Ba3SrSi2S8 [C2] | HISS | calculated Eg (direct): 4.744 eV
MnCo2Ge [Fm-3m], at 10 GPa | HSE06 | average DOS within approximately ±0.2 eV of the Fermi level: 0.286 states/eV per atom | DOS spin polarization near EF: 16.71 % | highest spin moment of any atom: 3.536 Bohr magnetons [expt.: MnCo2Ge (L21, Fm-3m) at ambient pressure: ordered moment = 3.6 μB (for Mn)]
In2Al2PSb3 [P3m1] | PBEsol | elastic stiffness constant C44: 20.48 GPa | VRH Poisson's ratio: 0.292 | empirical Vickers hardness estimate: 3.816 GPa | longitudinal sound velocity vl (polycrystalline): 4.239 km s⁻¹ | polycrystalline transverse sound velocity: 2.295 km s⁻¹ | Debye temperature (elastic): 247.0 K
MgIn2HfO6 [R3], -4.5% uniaxial deformation along [11-20] | HSEsol | calculated electronic band gap: 4.13 eV
HfWS2Se2 [C2/m] | HSE06 | calculated electronic band gap: 0.00 eV
LaTiAu2Ga [I-4m2] | r2SCAN+SOC | mean atomic volume: 21.2 A^3/atom
Sr2CuInO3S [P4/nmm], -0.8% biaxial strain in the (001) plane | SevenNet-0 (machine-learned potential) | mean atomic volume: 16.6 A^3/atom
In2S2Se [R-3m] | rVV10 | lowest q = 0 optical phonon frequency ν_opt (minus sign if imaginary): -61.94 1/cm